Computed values

formula; space group; system; method; remark; result
ZnTiB2O6; P2_1/c; F replacing O, site 4e at 0.06 0.67 0.9; r2SCAN with HSE06 band edges; further charges may be stable; "unpaired electrons (charge +1) 0.00; unpaired electrons (charge 0) 1"
Sr6SeS5; C2/m; interstitial S; r2SCAN+rVV10 with HSE06 band edges; -; "unpaired electrons (charge +1) 1; unpaired electrons (charge 0) 0.00; unpaired electrons (charge -2) 0.00"
RhF3; R-3c; Li at an interstitial site; r2SCAN with HSE06 band edges; further charges may be stable; "unpaired electrons (charge +1) 0.00; unpaired electrons (charge 0) 1"
HgMg3Se4; Pmn2_1; Se-on-Hg antisite; r2SCAN+rVV10 with HSE06 band edges; -; "unpaired electrons (charge +2) 0.00; unpaired electrons (charge +1) 1; unpaired electrons (charge 0) 0.00; unpaired electrons (charge -2) 0.00"